Calculated properties

Calculations on one Si atom on a suspended, one-atom-thick h-BN sheet with a divacancy (activated complex for permeation) with r2SCAN+rVV10 yield a distance from the midplane of the sheet of 0.64 angstrom, a QTAIM charge of Si of 1.58 e, a m_Si within the PAW augmentation sphere of 0.00 μ_B, a shortest distance between the guest Si and the N atoms of the sheet of 1.74 angstrom, a shortest distance between the guest Si and the B atoms of the sheet of 2.11 angstrom and a maximum displacement d<sub>max</sub> of any atom in the sheet of 0.60 angstrom.

Calculations on single Sr atom on freestanding 1H-MoS<sub>2</sub> monolayer with two adjacent S column vacancies (four S atoms missing) (at its adsorption site) with r2SCAN+rVV10 (remark: this method missed its lab check) yield a distance from the sheet's mid-plane of 2.81 angstrom.